Simulation summary

formula	symmetry	case	theory	remark	result
the reaction BH2N(C(CH3)(NCH(CH3)2))(CH(CH3)2)* → iPr-amd* + BH2* on Cu(111)	-	iPr-amd: N,N'-diisopropylacetamidinate	rev-vdW-DF2	this method missed its lab check; a lower, chelated state may have been missed	intrinsic activation energy of the surface step, from the adsorbed reactant 1.21 eV
the second transition state in the aqueous cleavage of the Si-O bond of Si(OH)2-O in the ring Si(OH)2O(SiH2O)2 (a cluster model of strained SiO2) by HF with H3PO4	-	3 further explicit waters, etchant at 1 mol/L, its parts already together, associative path; at this point: Si-O breaks and H transfer	B3LYP-D4/C-PCM	-	silicon–oxygen separation along the bond to the leaving group 1.950 Å; imaginary frequency magnitude 499 cm^-1
Ta substituting for Si at the (211) twin boundary in C11b WSi2	-	one solute atom per 0.85 nm²	r2SCAN meta-GGA	not checked against measurements	effect of solute on work of separation, per solute atom, Rice-Wang (positive = cohesion-enhancing, negative = embrittling), without solute rearrangement to other surface sites 1.34 eV; change in work of separation per area, solute retained at the site exposed by cleavage 0.25 J/m2; free-surface segregation energy ΔE_seg^FS in WSi₂, relative to the solute on a substitutional bulk site, with the solute where cleavage leaves it (negative = segregation favored) -1.77 eV
Ta at the Rh(111)/3C-SiC(111) coincidence interface with Si-terminated SiC	-	one solute atom per 0.75 nm², matched at 4:3 surface cells, rotated by 30°, SiC strained by 0.7% and 0.7%	RPBE	not checked against measurements; an idealized interface, with no sites tried inside the SiC	segregation energy at the most stable site, relative to a substitutional site in bulk Rh (negative = favorable segregation) -0.12 eV
Pca2₁ Hf₀.₅Zr₀.₅O₂ with Ba on 3.12% and Ta on 6.25% of the cation sites	-	stress-free, one quasi-random Zr15Hf14Ta2BaO64 cell	HSE06 on r2SCAN+rVV10 geometries	not checked against measurements	calculated bandgap (counting any defect levels) 5.0 eV
fluorinated monoclinic HfO₂(1̄11) surface at a F coverage of 18.3 nm⁻²	-	reaction Hf(HCOO)4* → Hf vacancy + Hf(HCOO)4(g) at a top Hf atom (originally bonded to 6 F; already out on the surface, 6.3 Å from its lattice site), in a rebuilt form of the surface, 1.31 nm² cell	r2SCAN+rVV10	not checked against measurements; the last uptake includes an O atom's return to its site; the surface has many rebuilt forms, and lower ones may exist; the surface is metastable, as it has a lower form	etch product desorption energy 4.25 eV
Mn/Pd(111) (single adatom, B step, triangular microfacet)	-	-	transition-state theory on r2SCAN+rVV10 with PBEsol's prefactor	this method missed its lab check on barriers; the slab's magnetism may be an artefact	terrace hopping rate per path at 25 °C 2e+10 s⁻¹; terrace hopping rate per path at 100 °C 5.2e+10 s⁻¹
Ge(100) 2×1 with both atoms of every dimer bearing one I	-	etch step (*Ge)2(*GeI)GeI + H2O(g) → (*Ge)2GeI(OH) + *GeHI (H2O breaking the Ge-Ge dimer bond), 1.28 nm² cell	HSE06-D3(BJ)//r2SCAN+rVV10	r2SCAN+rVV10 missed its lab check on barriers	barrier height measured from the adsorbed state 2.22 eV; ETS − E_separated reactants 2.01 eV; Ea,rev 0.80 eV
S adsorbed on Ni/Si-terminated NiSi(010)	-	axes b < a < c, 1.7 S atoms/nm², most stable site	rev-vdW-DF2	-	vertical offset of S above the highest atoms of the clean substrate 1.41 Å; distance from the sulfur atom to its nearest silicon neighbor 2.24 Å; distance from the sulfur atom to its nearest nickel neighbor 2.37 Å; atoms-in-molecules (AIM) charge of sulfur -1.02 e
the aqueous oxidation of the Ge-Ge bond of Ge(OGeH3)3-GeH3 (a cluster model of germanium under its native oxide) by peracetic acid	-	3 further explicit waters, etchant at 1 mol/L, multistep oxidation	ωB97M-V/C-PCM//B3LYP-D4	this method missed its lab check; B3LYP-D4 and ωB97M-V disagree, so the saddle may be misplaced; ωB97M-V's barriers for Ge and SiGe are far above those from measured etch rates	effective activation Gibbs energy at 25 °C (maximum rise above the lowest preceding minimum, reactants included) 119.4 kJ mol⁻¹; log10 of the per-bond transition state theory rate in s⁻¹ at 25 °C in 1 M etchant -8.1
zinc-blende GaAs	F-43m	interstitial Co, charge +1, spin 1, about Td symmetry, nucleus: Ga with 4 As at 2.45 to 2.46 Å, 8.39 Å from the atom with the most spin, mean of 24 alike	HSE06 hybrid DFT	-	net spin within the atom's Voronoi cell 0.000 electrons
gas-phase dissociative ionization e⁻ + Nb(NtBu)Cl → NbCl + NtBu⁺ (rearranged) + 2 e⁻	-	-	CCSD(T)//ωB97X-D3(BJ)	not checked against measurements; some of this molecule's thresholds have a large triples correction	0 K thermochemical limit for the reaction 11.91 eV
In3AlAs4	P-43m	Ag on In's site, an ordered alloy	HSE06 hybrid DFT	-	closest silver–arsenic distance, charge state -2 2.56 Å; silver displacement from the lattice site in the -2 charge state 0.01 Å
single Na adatom on clean Si(100)-p(2×2) with buckled dimers	-	-	transition-state theory on rev-vdW-DF2 with r2SCAN+rVV10's prefactor	the same calculation in r2SCAN+rVV10 missed its lab check on barriers; the search for paths was incomplete; probably depends on the cell's size; the prefactor is assumed, and may be tenfold off	hopping rate per path in the easiest direction at 25 °C 1.5e+09 s⁻¹; hopping rate per path in the easiest direction at 100 °C 5.7e+09 s⁻¹; hopping rate per path in the easiest direction at 250 °C 2.7e+10 s⁻¹
h-BN-like ZnO with 8.33% Be substitution on the cation sublattice, layers constrained to be planar	-	clamped to the wurtzite phase's (0001) plane at +2% biaxial strain, one quasi-random Zn44Be4O48 cell	DFT-LDA	not checked against measurements	energy relative to the wurtzite film 179.3 meV per formula unit
clean Ir(111)	-	ordered monolayer of the alcohol C8H18O (R-OH → RO* + ½ H2, R = octyl), 4.49 molecules per nm², 2 per cell	optB88-vdW on rev-vdW-DF2 geometries	this kind of calculation missed its lab check; such changes were mostly too negative; noisy by about 0.05 eV	WF shift vs. uncoated substrate -1.00 eV
gas-phase ion-pair formation e⁻ + Zr(NHMe)(NMe2)3 → Zr(NHMe)(NMe2)2⁺ + NMe2⁻ + e⁻	-	-	PBE0-D3(BJ)//ωB97X-D3(BJ)	not checked against measurements	0 K thermochemical limit for the reaction 8.42 eV
near-interface Ga vacancy, Si₃N₄ on the polar faces of Al₀.₂₅Ga₀.₇₅N	-	3.2 Å into the Al0.25Ga0.75N from interface 1, the metal face, (0001), of Al0.25Ga0.75N against Si3N4, at a site bonded to 4 N	HSE06 hybrid DFT	one site in one model; this method missed its lab check	isotropic HFCC (14N) of the atom with the largest spin population, charge state -2 38.1 MHz
indium monophosphide	-	substitutional germanium impurity at the phosphorus site (Ge_P), net spin 1 μB at charge 0 and 0 μB at charge -1	HSE06 hybrid DFT	such energies were too low in their lab check	vertical photoluminescence energy for electron capture at charge 0 0.85 eV; vertical optical transition energy for hole ionization at q = 0 0.50 eV
ferroelectric lithium metaniobate	R3c, No. 161	substitutional platinum impurity at the lithium site (Pt_Li)	DD-RSH-CAM	spin-orbit coupling matters here, and is left out; less sure for a partly filled d or f shell	(+4/+3) charge transition level above the VBM 1.57 eV; (+4/+3) charge transition level below the CBM 4.62 eV; (+3/+1) charge transition level above the VBM 3.94 eV; (+3/+1) charge transition level below the CBM 2.26 eV; (+1/-1) charge transition level above the VBM 4.31 eV; (+1/-1) charge transition level below the CBM 1.89 eV
cadmium monosulfide	P6₃mc, No. 186	wurtzite structure, in shear on (0001) along [1-100], other stresses relaxed	r2SCAN meta-GGA	-	E_strain at shear strain γ = 21% 47.3 meV per atom; E_strain at shear strain γ = 24.5% 62.0 meV per atom; E_strain at shear strain γ = 28% 77.3 meV per atom; E_strain at shear strain γ = 31.5% 92.4 meV per atom; E_strain at shear strain γ = 35% 105.9 meV per atom
O vacancy near the interface of amorphous SiO₂ on single-layer MoS₂	-	2.5 Å into the amorphous SiO2 from interface 1, total charge 0, reaction: Si-Si + HCl → Si-Cl + H-Si	HSE06+D3(BJ)	one path at one site in one model; not checked against measurements	initial-state energy, EIS, with the lone neutral site and HCl in the gas phase as the energy zero -0.62 eV; transition-state energy, ETS, with the bare neutral site and HCl in the gas phase as the energy zero 0.34 eV; relative energy of the final state (zero: separated neutral site and HCl gas molecule) -2.64 eV
TiSi2	Fddd	free-standing 0.87 nm thick (111) film, with a the shortest axis and c the longest, 14 atomic layers, both faces Si-terminated and cut 0.28 Å above the next Si layer, with 4.4 O atoms/nm² adsorbed in an ordered layer on the top face, 300 K, current along [10-1]	RPBE on rescaled r2SCAN geometries	not checked against measurements; partly reconstructed from the ideal cut; for the clean film: partly reconstructed from the ideal cut	ballistic conductance normalized to the clean-film value in the same crystallographic direction 0.876
lead zirconate titanate 50/50	R3m, No. 160	manganese interstitial (Mnᵢ)	DD-RSH-CAM	this charge state isn't settled	closest manganese–oxygen distance, charge state +7 1.85 Å; closest manganese–oxygen distance, charge state +3 1.87 Å; closest manganese–oxygen distance, charge state +2 2.05 Å; closest manganese–oxygen distance, charge state +1 2.05 Å; closest manganese–oxygen distance, charge state -1 2.07 Å
ALD surface step CH₃OH* + O* → CH₃O* + OH* on Ru(0001) with 9.8 nm⁻² of preadsorbed O	-	1.02 nm² cell	RPBE//rev-vdW-DF2	-	activation energy relative to the separately adsorbed reactants 0.50 eV; reverse barrier height, Eb,rev, from products at infinite separation on the surface 0.14 eV; ΔETS relative to the clean surface (gas-phase reference for both) 0.66 eV
clean Ge(001)-(2×1) surface	-	reaction GeH4(g) → GeH3* + H* (dissociative adsorption; GeH3 goes to the B atom and H to the Ge atom) at the two atoms of one dimer (bare Ge and bare B), 2.56 nm² cell	r2SCAN+rVV10	-	ZPE correction to the adsorption energy of the unreacted adsorbed state 0.01 eV
Si₃H₈* → SiH₃SiH₂SiH₂* + H* step on Si-terminated Mo₃Si(110) at a N(CH₃)₂ precoverage of 3.7 nm⁻²	-	1.35 nm² cell	rev-vdW-DF2	this method missed its lab check on clean surfaces' barriers; the layer rearranges into a higher form than its reference, and a lower one may exist; an adsorbate has partly split; the search may have missed a lower arrangement of the layer	intrinsic activation energy of the surface step, from the adsorbed reactant 0.27 eV
zinc monoxide	-	substitutional vanadium impurity at the zinc site, charge +1, spin 1, about C3v symmetry, nucleus: Zn with 4 O at 1.96 to 2.02 Å, 3.26 Å from the atom with the most spin, mean of 3 alike	HSE06 hybrid DFT	the isotropic part lacks core polarization	isotropic part of the zinc-67 hyperfine coupling 2.13 MHz; Zn-67 anisotropic HFCC A_dip (A∥ = A_iso + 2A_dip) 0.16 MHz
amorphous In-Ga-O with In:Ga = 2:1	-	Ga atom (bonded to 5 O; 2.74 Å from the defect) at interstitial H (charge +1; as a hydroxyl; nearest metals In at 2.5 Å, In at 2.7 Å, Ga at 2.7 Å, In at 2.7 Å and In at 2.9 Å)	r2SCAN meta-GGA	not checked against measurements; a learned potential made the glass; without the cell's charged background, about 0.2 eV higher per unit of positive charge; with the core hole its sign may differ	ΔEB(Ga 1s, initial state) with respect to the pristine-film Ga average -0.07 eV; defect-induced initial-state shift in the Ga 1s binding energy of the same atom 0.13 eV
Ru self-diffusion along the coincidence interface of Ru(0001) with Ti-terminated TiN(111)	-	matched at 16:13 surface cells, rotated by 13.9°, TiN strained by 0.3% and 0.3%	DFT (PBEsol)	the same calculation in r2SCAN missed its lab check; an idealized interface	[21̄1̄0] diffusion activation energy, migration plus any defect formation 4.21 eV; [011̄0] diffusion activation energy, migration plus any defect formation 4.21 eV; minimum activation energy over directions, referenced to bulk diffusion -1.36 eV
AlSb (F-43m) with Mg on 6.25% of the Al sites (1.1×10²¹ cm⁻³)	-	periodic array of neutral dopants, at the undoped r2SCAN+rVV10 lattice, no spin-orbit coupling	LAK on r2SCAN geometries	not checked against measurements	Ω_cell × rms hole–dopant matrix element Mkk′ for k and k′ 0.72 Å⁻¹ apart at 0.22 eV from the band edge 85 eV Å³
gallium(III) antimonide	F4̄3m, No. 216	in tension along [210], other stresses relaxed	r2SCAN meta-GGA	-	d(Ga–Sb) of the most stretched bond at tensile strain ε = 0% 2.657 Å; d(Ga–Sb) of the most stretched bond at tensile strain ε = 1% 2.665 Å; d(Ga–Sb) of the most stretched bond at tensile strain ε = 2.5% 2.676 Å; d(Ga–Sb) of the most stretched bond at tensile strain ε = 5% 2.698 Å; d(Ga–Sb) of the most stretched bond at tensile strain ε = 7.5% 2.723 Å; d(Ga–Sb) of the most stretched bond at tensile strain ε = 10% 2.751 Å